First-principles data

## CuAl (space group C2/m), Si on Cu's site, the 4i Cu site whose nearest neighbor is Al at 2.49 Å, cell with β = 125°
RPBE results
remark: not checked against measurements
E_f − E_f,min for Si sites, Cu-rich limit bounded by zero native defect formation energy: 0.80 eV
E_f − E_f,min for Si sites, Al-rich limit bounded by zero native defect formation energy: 0.16 eV
formation energy above that of the most favorable Si site, for chemical potentials at the middle of their allowed range: 0.40 eV